Computed values

Q: What does HSE06 hybrid DFT give for CuPdO3 (space group Cmc2_1)?
A: The theoretical energy gap is 0.26 eV.

Task: estimate the HSE06 hybrid DFT result for La3As2O7Cl (space group P42/mnm).
Answer: theoretical energy gap 4.34 eV